Crystal & System & Theory & Remark & Result \\
\hline
OH,H-co-terminated Si(100)-(2×1), one OH and one H per dimer, with same-side placement of every OH in the row & etch step (*Si)2(*SiH)Si(OH) + H2O(g) + H2O(g) → (*Si)2Si(OH)2 + *SiH2 + H2O(g) (H2O breaking the Si-Si dimer bond, with a second H2O as the proton's relay), periodic surface cell, 1.18 nm² in area & transition-state theory on RPBE//r²SCAN+rVV10 & r2SCAN+rVV10 missed its lab check on barriers; a higher saddle may lie on the way & log10 of the rate constant of crossing the barrier in s⁻¹ (from the adsorbed state, 25 °C) -20.9; log10 of the rate constant of crossing the barrier in s⁻¹ (from the adsorbed state, 250 °C) -6.8; log10 of the rate constant of crossing the barrier in s⁻¹ (from the adsorbed state, 600 °C) 0.6 \\
otherwise H-covered Ge(001)-2×1, with its top layer of Si & reaction Cl* + H* → HCl(g) (recombinative desorption) with one atom from each of two neighbouring top atoms that aren't dimerised (SiH-Cl and SiH-H), 2.56 nm² cell & transition-state theory on r²SCAN+rVV10 & this method missed its lab check on barriers; a lower path may exist & log10 of the rate constant of crossing the barrier in s⁻¹ (300 °C) -5.2; log10 of the rate constant of crossing the barrier in s⁻¹ (400 °C) -2.5; log10 of the rate constant of crossing the barrier in s⁻¹ (500 °C) -0.5 \\
α-cristobalite SiO2(101) with 4.9 single silanols per nm² & reaction O-InMe2* + H2O → O-InMe(OH)* + CH4 (co-reactant's ligand exchange; following O-H* + InMe3 → O-InMe2* + CH4; the grafted In is bonded to one O and one OH of the surface), 1.63 nm² cell & transition-state theory on ωB97M-V//r²SCAN+rVV10 with a CCSD(T) cluster correction & r2SCAN+rVV10 missed its lab check on barriers & log10 of the rate constant of crossing the barrier in s⁻¹ (from the adsorbed state, 300 °C) 2.4; log10 of the rate constant of crossing the barrier in s⁻¹ (from the adsorbed state, 400 °C) 4.1 \\